Calculated properties

compound & theory & remark & result \\
\hline
gas-phase reaction [BH2F]2 → 2 BH2F & PBE0-D3(BJ) & not checked against measurements & enthalpy of dissociation at 298 K 84.3 kJ mol⁻¹; molar reaction entropy Δ_rS_m at 298 K and 1 bar 165 J/(mol K) \\
the gas-phase reaction [Sn(NEt2)2]2 → 2 Sn(NEt2)2 & r2SCAN-D4//PBE0-D3(BJ) & not checked against measurements & enthalpy of dissociation at 298 K 117.3 kJ mol⁻¹ \\